chlorinated m-HfO2(-111) with 2.3 terminal Cl and 6.9 bridging Cl per nm², recoil ejection of Cl from the surface, cell 1.31 nm², 0 K, highest Cl in the slab (1 Cl-Hf bond to the surface) recoiling with 9.236 eV at 50° from the outward normal, azimuth random and open, single trajectory / r²SCAN molecular dynamics / atomic-sphere-projected spin magnetic moment of the chlorine at 11.64 fs into the trajectory: 0.00 μ_B / atomic-sphere-projected spin magnetic moment of the chlorine at 25.7 fs into the trajectory: 0.00 μ_B / atomic-sphere-projected spin magnetic moment of the chlorine at 39.38 fs into the trajectory: 0.00 μ_B / atomic-sphere-projected spin magnetic moment of the chlorine at 55.43 fs into the trajectory: 0.00 μ_B / atomic-sphere-projected spin magnetic moment of the chlorine at 73.83 fs into the trajectory: 0.00 μ_B / atomic-sphere-projected spin magnetic moment of the chlorine at 94.5 fs into the trajectory: 0.28 μ_B
initially bare cubic TaN(100), then modified (added Cl: 1.3 per nm²), recoil ejection of Cl from the surface, single trajectory, topmost Cl bonded to 1 surface Ta atom and given 4.672 eV of kinetic energy along the outward normal, 0.77 nm² supercell, T = 0 K / r²SCAN molecular dynamics (remark: the fragment may still share charge with the slab where its flight was stopped) / atomic-sphere-projected spin magnetic moment of the chlorine at 10.37 fs into the trajectory: 0.00 μ_B / atomic-sphere-projected spin magnetic moment of the chlorine at 22.63 fs into the trajectory: 0.00 μ_B / atomic-sphere-projected spin magnetic moment of the chlorine at 36.84 fs into the trajectory: 0.00 μ_B / atomic-sphere-projected spin magnetic moment of the chlorine at 50.3 fs into the trajectory: 0.00 μ_B / atomic-sphere-projected spin magnetic moment of the chlorine at 67.14 fs into the trajectory: 0.00 μ_B
initially clean a-InGaZnO4 carrying 6.0 HCl per square nanometre, recoil ejection of Cl from the surface, single recoil event of 5.093 eV, Cl knocked outward at 0° to the surface normal, starting 0.59 Å below the highest atom, 1 Cl-Zn bond to the substrate, 1.16 nm² supercell at 0 K / r²SCAN molecular dynamics (remark: a learned potential made the glass) / atomic-sphere-projected spin magnetic moment of the chlorine at 101.8 fs into the trajectory: 0.36 μ_B